DFT results

| compound | space group | theory | remark | electron momentum relaxation time [fs] | best-axis electron mobility from a full-matrix-element calculation [cm²/(V s)] | n-type weighted mobility μ_n(m_d*/m_0)^(3/2) [cm²/(V s)] |
|---|---|---|---|---|---|---|
| Ba2PdP2O8 | C2/m, No. 12 | PBEsol, with HSE06's band energies | not converged | 2 | 3 | 36 |